crystal  case  method  remark  result
SiMe3Cl adsorbed on bare α-MoO3(010)  coverage 0.77 per nm², intact  r2SCAN+rVV10  at best metastable, as a reacted form is lower in r2SCAN+rVV10  net Bader charge on the adsorbate 0.04 e; vacuum level shift on adsorption -0.47 eV
amorphous indium gallium zinc oxide with an atomic ratio of In:Ga:Zn = 5:1:6  O atom (bonded to 3 In and 2 Zn at 2.10 to 2.29 Å), melt-quench model no. 4, without defects  r2SCAN with semicore states  such values missed their lab check; a learned potential made the glass  quadrupole coupling C_Q of ¹⁷O -1.40 MHz